According to HSE06, In substituting for Hf near the a-HfO$_{2}$/a-In$_{2}$O$_{3}$ interface (within a-HfO$_{2}$, 5.4 Å beyond interface 1, first shell of 7 O) (remark: one site in one model; a metastable level; this method missed its lab check; includes rebonding) has a vertical level above valence band of amorphous In2O3 (charge 0 to -1) of 2.54 eV, a relaxation energy after the vertical transition (charge 0 to -1) of 1.81 eV and a mass-weighted displacement ΔQ between the charge states (0/-1) of 10.3 amu^½ Å.
According to RPBE//rev-vdW-DF2, the reaction MoI4* + SiCl3* → MoI3* + SiCl3I* on Mo/Si-terminated tetragonal MoSi2(110) has an activation barrier from the separately adsorbed reactants of 0.99 eV.
According to PBEsol, Nb5 cluster adsorbed on clean RuAl(110) (lowest-energy 3D or upright configuration) has a shortest Nb-Nb distance within the cluster of 2.62 Å, a shortest distance to a surface Ru atom of 2.48 Å, a net Bader charge on the cluster of 1.11 e, a net Hirshfeld spin moment on the cluster of 0.0 μB and an adhesion energy against the free cluster frozen in this shape (positive if bound) of 17.18 eV.
According to ωB97M-V/SMD//B3LYP-D4 with no outer waters, the aqueous equilibrium [Ce(H2O)9]⁴⁺ + C6H5O7³⁻ ⇌ [Ce(C6H5O7)(H2O)5]⁺ + 4 H2O (ligand, in any protonation state: citrate) (remark: this method missed its lab check; the method's mean absolute error on like measurements is 9.3 log units) has a log10 of the binding constant at 25 °C of 42.7 and a standard Gibbs energy of reaction at 25 °C of -243.6 kJ/mol.
According to HSEsol, a complex of a gallium-on-silicon substitution and a beryllium-on-silicon substitution ($\mathrm{Ga_{Si}}$–$\mathrm{Be_{Si}}$) in 4H-silicon carbide (energetically preferred configuration in each charge state) (remark: the spin is unsure; not checked against measurements) has a lowest principal value of the elastic dipole (positive if it expands the crystal) (charge -1, Fermi level at the valence band top) of -7.7 eV, a middle principal value of the elastic dipole (positive if it expands the crystal) (charge -1, Fermi level at the valence band top) of 8.9 eV and a highest principal value of the elastic dipole (positive if it expands the crystal) (charge -1, Fermi level at the valence band top) of 13.0 eV.
According to ωB97M-V/SMD//B3LYP-D4, the fourth transition state (TS4) of HF$_{2}$⁻ attack on the Sc-O bond of the Sc$_{2}$O$_{3}$ model cluster ScCl$_{2}$(H$_{2}$O)-OSc(OH)$_{2}$(H$_{2}$O) in water (3 further explicit waters, etchant at 1 mol/L, a path on which the metal first binds the new group; at this point: Sc-O breaks) has a Sc-O Wiberg bond order (bond to the leaving group) of 0.04, an intrinsic atomic orbital charge on the central Sc of 1.25 e and an intrinsic atomic orbital charge on the leaving O of -0.71 e.
At the HSE06 on r²SCAN+rVV10 geometries level, polar orthorhombic (Pca21) HfO$_{2}$ with Mg on 6.25% of the cation sites and compensating vacancies on 3.12% of the O sites (film orientation (111), 0% biaxial strain, single quasi-random Hf$_{30}$Mg$_{2}$O$_{62}$ supercell, lowest unconstrained path located for switching 32 formula units) (remark: not checked against measurements) shows a switching barrier of 36.6 meV per formula unit.
According to r²SCAN+rVV10, the etch step (*O)Si(CH3)3 + HF(g) + NH3(g) → *OH + NH3(g) + SiF(CH3)3(g) (HF breaking the last Si-O back bond, with NH3 as the proton's relay) on α-cristobalite SiO2(101) with 2.4 OSiMe3 and 2.4 OH per nm² (1.63 nm² cell) (remark: not checked against measurements; a proton is already shared or passed in the adsorbed state) has a co-adsorption energy of both molecules before reaction (negative if bound) of -1.56 eV.
At the RPBE on r²SCAN+rVV10 geometries level, a zero-bias MIM junction of FE Hf$_{0.5}$Zr$_{0.5}$O$_{2}$(001) (Pca2_1) with Ni(110) on both sides (8-cation-plane slab with ordered cations, fcc Ni epitaxially strained to the slab, atomically abrupt contacts, no domain walls, zero of polarization at cubic fluorite) (remark: not checked against measurements) shows an out-of-plane electric field in the film (negative if it opposes the polarization) of 5.2 MV/cm.
At the ωB97X-D3(BJ) level, the protolysis transition state (PtF$_{6}$ + HN(CH$_{3}$)$_{2}$ → Pt(N(CH$_{3}$)$_{2}$)F$_{5}$ + HF, gas phase) (on the singlet surface) (remark: spin-contaminated) shows a magnitude of the imaginary frequency of 244 cm-1, a total Hirshfeld charge on the first reactant's atoms of -0.38 e and a magnitude of the net spin population on the first reactant's atoms of 0.94.
At the r²SCAN+rVV10 level, trigonal hafnium disulfide (HfS$_{2}$) (space group P$\bar{3}$m1) (1T, (0001)[1$\bar{1}$00] shear, other stresses relaxed) (remark: this method missed its lab check; the indices depend on the axes' setting, which may be turned 180° about c from the usual one) shows an ideal shear strength (first peak of the true stress) of 0.45 GPa and a ratio of the ideal strength to the shear modulus of 0.043.
At the RPBE//rev-vdW-DF2 level, Mo(cyclo[CCHCHCHCHCH])(CO)3 adsorbed on Mo(110) precovered with 11.4 O per nm² (lateral cell area: 1.75 nm²) (remark: the same calculation in rev-vdW-DF2 missed its lab check on clean surfaces; an adsorbate's ring lies on the surface, and has nearly left its metal; the layer has a lower arrangement that the search missed) shows a change in adsorption energy from the clean surface (positive if weaker) of 3.59 eV.
At the r²SCAN+rVV10//rev-vdW-DF2 level, the Langmuir–Hinshelwood step BH$_{3}$* + F* → BH$_{2}$* + HF* on the (211) surface of Ir precovered with 12.8 F per nm² (lateral cell area: 1.09 nm²) (remark: the same calculation in rev-vdW-DF2 missed its lab check on clean surfaces' barriers; the layer rearranges into a higher form than its reference, and a lower one may exist; it binds differently on the clean surface; the clean surface's value is doubtful) shows an energy of the transition state less that on the clean surface, both relative to the gas of 1.43 eV.
According to LAK on r²SCAN geometries, an O atom (bonded to 2 In and 1 Ga; 2.57 Å from the defect) at an O vacancy holding one H (charge -1; as H on metal; the missing O was bonded to 2 In and 1 Ga; nearest metals Zn at 1.6 Å, Ga at 1.7 Å, In at 2.3 Å, In at 2.5 Å and In at 3.7 Å) in amorphous mixed oxide of indium, gallium and zinc in the atomic proportions 1:2:1 (remark: such values missed their lab check; a learned potential made the glass; metals trap two of the electrons, and in HSE06 such forms are almost never as stable as charge +1) has a quadrupole coupling C_Q of ¹⁷O of -3.38 MHz.
According to transition-state theory on r²SCAN+rVV10, the reaction Ga-O + H2 → Ga-H + H-O of one molecule with one Ga-O bond in amorphous-phase Ga$_{2}$O$_{3}$ (one representative bond, d(Ga–O) = 1.84 Å, forming ∠Ga–O–Ga = 99° and 129°, attacked Ga bound to 5 O, leaving O to 3 Ga) (remark: not checked against measurements; a learned potential made the glass; other bonds change too; reducing the cations instead may be far more favourable; the attacked bond doesn't fully break; no tunnelling or back reaction) has a log10 of the prefactor in s⁻¹ (including the zero-point term, 25 °C) of 12.0, a log10 of the prefactor in s⁻¹ (including the zero-point term, 400 °C) of 11.9 and a log10 of the prefactor in s⁻¹ (including the zero-point term, 900 °C) of 11.7.
According to HSE06//r²SCAN+rVV10, hydroxylated rutile SnO2(110), with 4.7 terminal OH and 4.7 bridging OH per nm², after replacing 7.0 OH per nm² by Br (1.29 nm² cell) (remark: sensitive to the slab's thickness) has a highest occupied level of the slab's upper half (relative to vacuum) of -6.43 eV and a lowest unoccupied level of the slab's upper half (relative to vacuum) of -5.70 eV.